{"compound": "orthorhombic MgZn₂S₃", "space_group": "Cmc2₁, #36", "method": "HSE06", "calculated direct band gap [eV]": 3.83}
{"compound": "trigonal Mg₂CdO₃", "space_group": "P3̄m1, #164", "method": "a photodiode's simulation (drift-diffusion, with HSE06's gap and AMSET on r2SCAN's bands)", "bandwidth × quantum efficiency [GHz]": 0.00, "QE at 470 nm [%]": 0.00}
{"compound": "MgHfCl6", "space_group": "P-31c", "method": "r2SCAN+U+rVV10", "magnetization M [μB/atom]": 0.00}
{"compound": "monoclinic InTa₃O₉", "space_group": "P2₁/m, #11", "method": "DD-r2SCANH with spin-orbit coupling", "offset of the lowest direct gap above the band gap computed with DD-r²SCANH [eV]": 0.08}
{"compound": "tetragonal ScTi₃As₂", "space_group": "I4mm, #107", "method": "r2SCAN", "largest atomic magnetic moment [μB]": 0.53, "saturation magnetization [T]": 0.00, "Fermi-level spin polarization magnitude [%]": 0.00, "min(E_non-FM) − E_FM [meV per magnetic atom]": -27}
{"compound": "Sc2InAl2", "space_group": "Cmmm", "method": "r2SCAN", "magnetization M [μB/atom]": 0.00}
{"compound": "rhombohedral Bi₂SnSe₄", "space_group": "R3̄m, #166", "method": "perturbation theory (r2SCAN)", "ion-clamped dielectric constant passed to AMSET": 18.9}
{"compound": "orthorhombic SrScO(BO₃)", "space_group": "Pnma, #62", "method": "r2SCAN", "total (electronic + ionic) dielectric constant": 12.2}